DFT results

Task: estimate the DFT-PBEsol result for the (100) surface of Ga5N2P2As (space group Imm2) (7.3 Å film).
Answer: ionization energy 4.62 eV

Task: estimate the DFT-HSE06 result for S substituting for Se in a sheet of CrSeBr (1 in 12).
Answer: ionization energy 6.64 eV

Task: estimate the DFT (LDA) result for a two-dimensional crystal of LaH2Cl (space group R-3m) (2 layers).
Answer: ionization energy 6.23 eV

Q: What does DFT-PBEsol give for a (100)-oriented surface of Hg3Zn2Te5 (space group Imm2) (8.9 Å film)?
A: The ionization energy is 5.00 eV.

Q: What does HISS give for the (010) surface of BaAu2SnS4 (space group I222) (7.7 Å film)?
A: The ionization energy is 7.09 eV.

Task: estimate the vdW-DF3-opt1 result for a (100)-oriented surface of CdHg2SeTe2 (space group Imm2) (11.3 Å film).
Answer: ionization energy 5.18 eV

Task: estimate the TASK result for a neutral Sc-on-Br antisite in a sheet of ScOBr (24-atom cell) (remark: doubtful).
Answer: ionization energy 2.04 eV

Q: What does r2SCAN+D3(BJ) give for a two-dimensional crystal of W3MoS8 (space group Pm) (2 layers) (remark: doubtful)?
A: The ionization energy is 5.53 eV.

Q: What does N12 give for the (110) surface of LiZrRhSn (space group F-43m) (4.5 Å film)?
A: The ionization energy is 2.76 eV.

Task: estimate the DFT-PBEsol result for the (110) surface of CsBaIrH6 (space group F-43m) (8.8 Å film).
Answer: ionization energy 4.13 eV

Q: What does optPBE-vdW give for a (010)-oriented surface of KAuSe (space group Cmcm) (16.3 Å film)?
A: The ionization energy is 4.53 eV.

Q: What does HSEsol give for a (010)-oriented surface of MgInBr3 (space group Pnma) (3.9 Å film)?
A: The ionization energy is 6.79 eV.

Q: What does DFT-r2SCAN give for a (010)-oriented surface of Mg2CdTe3 (space group Cc) (6.8 Å film)?
A: The ionization energy is 5.89 eV.

Task: estimate the r2SCAN+D3(BJ) result for a sheet of TeS2 (space group C2) (4 layers).
Answer: ionization energy 5.56 eV

Q: What does r2SCAN+D3(BJ) give for the (010) surface of RbNa5As2 (space group Immm) (8.9 Å film)?
A: The ionization energy is 2.67 eV.

Task: estimate the DFT-r2SCAN result for the (11-20) surface of InAl3N4 (space group R3m) (8.0 Å film).
Answer: ionization energy 5.31 eV